compound; symmetry; case; functional; remark; result
aqueous-phase silicon–nitrogen bond scission by two HF in silicon nitride modeled as the Si(NH2)2(OH)-NH2 cluster; -; 3 further explicit waters, etchant at 1 mol/L, its parts already together, a second alternative to the lowest path found, associative path; DLPNO-CCSD(T)/CBS//B3LYP-D4 plus ωB97M-V/SMD solvation; "this method missed its lab check; ωB97M-V's Si-N barriers are far below those from measured etch rates"; overall free-energy barrier ΔG‡ (25 °C, largest climb from the reactants or any earlier minimum) 51.9 kJ mol⁻¹
vacancy-compensated Ag-doped Pca2₁ Hf0.5Zr0.5O2, Ag on 6.25% of cation sites and vacancies on 4.69% of O sites; -; stress-free, one quasi-random Hf15Zr15Ag2O61 cell, uniform polarization reversal through the tetragonal structure; HSE06 on r2SCAN+rVV10 geometries; "not checked against measurements; the path passes a structure below both polar states; the tetragonal structure is distorted"; energy barrier for polarization reversal 12.7 meV per formula unit
cubic Y2O3; Ia-3; Cl on O's site, charge -1, spin 1, about C1 symmetry, nucleus: Y with 5 O at 2.18 to 2.45 Å and 1 Cl at 2.66 Å, with the most spin; PBEsol on HSE06 geometries; -; Voronoi spin population of the atom 0.251 electrons
Ge(110), with one H on each top Ge atom; -; etch step (*Ge)(*GeH)2Ge• + CH3F(g) → (*Ge)(*GeH)2GeF + CH3(g) (the dangling bond taking F from CH3F), 1.36 nm² cell; transition-state theory on RPBE//r2SCAN+rVV10; "r2SCAN+rVV10 missed its lab check on barriers; semilocal DFT tends to lower or remove radicals' barriers"; "log₁₀ of the barrier-crossing rate (s⁻¹ per free site) from the gas phase at 25 °C and 1 Torr -13.7; log₁₀ of the barrier-crossing rate (s⁻¹ per free site) from the gas phase at 250 °C and 1 Torr -6.1; log₁₀ of the barrier-crossing rate (s⁻¹ per free site) from the gas phase at 600 °C and 1 Torr -1.8"